DFT results

Compound & Space group & Case & Theory & Result & observed \\
\hline
tetragonal CoZr₂H₅ & I4cm & - & r²SCAN & density 6.06 g/cm³; energy above competing phases 70 meV/atom; cohesive energy 3.92 eV/atom; states at Fermi level 0.26 per eV per atom & - \\
trigonal Zn₄CaSrN₄ & P3̄m1 & - & r²SCAN & density 5.77 g/cm³; energy above competing phases 3 meV/atom; cohesive energy 3.38 eV/atom & - \\
trigonal LuNaSe₂ & P3̄m1 & - & r²SCAN+rVV10 & density 6.04 g/cm³; energy above competing phases 34 meV/atom; cohesive energy 4.68 eV/atom & - \\
ScMnCoNi & F-43m & - & r²SCAN & density 6.53 g/cm³; cohesive energy 4.49 eV/atom; states at Fermi level 0.281 per eV per atom & - \\
orthorhombic Hf₂Y₂O₇ & Amm2 & - & r²SCAN & density 7.74 g/cm³; energy above competing phases 125 meV/atom; cohesive energy 7.46 eV/atom & - \\
hexagonal CaF₂ & P6₃/mmc & - & GGA-PBE & density 3.34 g/cm³; cohesive energy 5.12 eV/atom & CaF2 (Fm-3m): cohesive energy = 372.6 kcal/mol; CaF2 (fluorite, Fm-3m): density = 3.2 g/cm³ (specific gravity) \\
rhombohedral ZrYN & R3̄m & spin-paired calculation & rev-vdW-DF2 & density 5.92 g/cm³; states at Fermi level 0.819 per eV per atom & - \\
trigonal MgBi₂Te₄ & P3m1 & - & r²SCAN+rVV10 & density 6.53 g/cm³; energy above competing phases 63 meV/atom; cohesive energy 2.84 eV/atom & - \\